Computed values

β-Si3N4(0001) with 6.0 NH2 and 6.0 NH per nm², after replacing 0.7 NH2 per nm² by Br, 1.50 nm² cell; RPBE//r2SCAN+rVV10; shift of the vacuum level from the unmodified surface, relative to the potential deep in the slab 0.32 eV
gaseous CF3CHO, 10 Pa in 100 Pa N2; unimolecular rate theory on CCSD(T)//PBE0-D3(BJ) (remark: the same calculation in ωB97M-V missed its lab check on main-group rates; faster routes may be missing); log10 of an upper bound on the total one-step unimolecular decomposition rate in s⁻¹ at 100 °C -29.7; log10 of an upper bound on the total one-step unimolecular decomposition rate in s⁻¹ at 200 °C -19.9; log10 of an upper bound on the total one-step unimolecular decomposition rate in s⁻¹ at 300 °C -13.6; log10 of an upper bound on the total one-step unimolecular decomposition rate in s⁻¹ at 400 °C -9.4; temperature where the upper bound to the summed rate of one-step unimolecular decomposition pathways equals 0.01 s⁻¹ 710 °C
α-Al2O3 in R-3c, C on Al's site next to a vacancy of Al, charge -3, C3 symmetry, local vibrational mode: the 2nd highest of 2; RPBE at r2SCAN's lattice (remark: its lab check passed, but had no case like this); harm. freq. 944 cm⁻¹
amorphous In-Zn-O with In:Zn = 1:3, O atom (bonded to 1 In and 3 Zn; 3.50 Å from the defect) at an O vacancy (charge 0; the missing O was bonded to 1 In and 3 Zn; nearest metals Zn at 1.7 Å, In at 1.9 Å, Zn at 2.1 Å, Zn at 2.4 Å and Zn at 3.2 Å); r2SCAN (remark: such values missed their lab check; a learned potential made the glass; it may ionize in a larger cell); NQCC C_Q for ¹⁷O 3.46 MHz; asymmetry ηQ of the quadrupole coupling tensor 0.37
single gas-phase pair of neutral Ga and Sn atoms, energetically lowest electronic state obtained; scalar-relativistic r2SCAN; energy of the HOMO with the atoms 0.7 Å apart -1.77 eV; energy of the HOMO with the atoms 0.8 Å apart -3.55 eV; energy of the HOMO with the atoms 0.9 Å apart -6.90 eV; energy of the HOMO with the atoms 1 Å apart -6.45 eV; energy of the HOMO with the atoms 1.1 Å apart -6.32 eV; energy of the HOMO with the atoms 1.2 Å apart -6.00 eV
non-crystalline In–Ga–Zn oxide with [In]:[Ga]:[Zn] = 4:1:1, O atom (neighbours Ga at 1.82 Å (which has 4 O), In at 2.11 Å (6 O), In at 2.34 Å (6 O)), pristine, quenched model 3; r2SCAN (remark: not checked against measurements; a learned potential made the glass); initial-state O 1s core-level binding energy shift relative to the O average in the defect-free film -0.23 eV
a free-standing (11-20) film of 6 cation layers cut from α (corundum, R-3c) Ga2O3, indexed on a 5.0 × 5.0 × 13.4 Å cell, with 2 HF taken up on each face per 39 Å² cell; one-shot HSE06 on r2SCAN+rVV10 orbitals and geometries (remark: this method missed its lab check; sensitive to the arrangement of H; the k-mesh can miss a band edge); ionization energy from the bulk VBM averaged over both surfaces 8.94 eV
Cd at the (10-11)[1-210] symmetric tilt grain boundary in hcp Ti, substituting on the most open Ti site, one solute atom per 0.78 nm²; r2SCAN (remark: this method missed its lab check); E_seg relative to a substitutional site in bulk Ti (negative if bound) -0.08 eV